Calculated properties

| Formula | Symmetry | System | Theory | Cell volume per atom [Å³/atom] |
|---|---|---|---|---|
| Nb$_3$O$_8$V | Cmmm | +1.2% strain applied along the [001] axis | PET-OMat-S (machine-learned potential) | 12.1 |